Formula	Symmetry	Case	Method	Remark	Result
ordered MgTe0.5S0.5	R3m	-	r²SCAN+rVV10 and r²SCAN	signs depend on the cell's orientation	piezoelectric stress constant (e15) -0.11 C/m²; piezoelectric stress constant (e22) -0.15 C/m²; piezoelectric stress constant (e31) -0.07 C/m²; piezoelectric stress constant (e33) 0.32 C/m²
Ir2S3	R-3c	-	DFT-r2SCAN	without LO-TO splitting	ω_max(Γ) 461 cm-1
BaYCuTe3	Cmcm	for T = 600 K	r²SCAN+rVV10	-	frequency at 50% cumulative lattice thermal conductivity for 100 nm grains 39 cm-1; frequency at 90% cumulative lattice thermal conductivity for 100 nm grains 103 cm-1
Cs2Hg3S4	Ibam	-	r²SCAN and r²SCAN+rVV10	-	highest polar LO phonon frequency 360 cm-1
SrAu2Se2	I41/amd	for T = 300 K	r²SCAN+rVV10	-	50% thermal conductivity accumulation frequency 63 cm-1; 90% thermal conductivity accumulation frequency 123 cm-1
Ca3Ti2O7	I4/mmm	mobile electrons	HSE06 + SOC	-	Seebeck coefficient (1e+18 cm⁻³ doping, 900 K) -642 μV/K; Seebeck coefficient (1e+19 cm⁻³ doping, 900 K) -444 μV/K; Seebeck coefficient (1e+20 cm⁻³ doping, 900 K) -249 μV/K; Seebeck coefficient (1e+21 cm⁻³ doping, 900 K) -76 μV/K
GeAsTe3	P-31m	-	r²SCAN + SOC	The undoped crystal's own electrons and holes change the coefficient by 10 μV/K or more up to 10¹⁹ per cm³ at 600 K and up to 10²⁰ at 900 K, and the second set's often at heavier doping and lower temperature too. Those values, of which some even have their sign reversed, hang on the gap, and on giving electrons and holes the same relaxation time. r2SCAN usually makes a gap too narrow. HSE06 gives these bands a gap of 0.53 eV	undoped Seebeck coefficient at 300 K in the density-of-states scattering model -520 μV/K; undoped Seebeck coefficient at 600 K in the density-of-states scattering model -252 μV/K; undoped Seebeck coefficient at 900 K in the density-of-states scattering model -170 μV/K
Sr2Bi2O2Se3	C2/m	holes	r²SCAN + SOC	The undoped crystal's own electrons and holes change the coefficient by 10 μV/K or more up to 10¹⁸ per cm³ at 900 K, and the second set's often at heavier doping and lower temperature too. Those values hang on the gap, and on giving electrons and holes the same relaxation time. r2SCAN usually makes a gap too narrow. HSE06 gives these bands a gap of 1.25 eV	Seebeck coefficient (1e+18 cm⁻³ doping, 600 K) 555 μV/K; Seebeck coefficient (1e+19 cm⁻³ doping, 600 K) 361 μV/K; Seebeck coefficient (1e+20 cm⁻³ doping, 600 K) 190 μV/K; Seebeck coefficient (1e+21 cm⁻³ doping, 600 K) 68 μV/K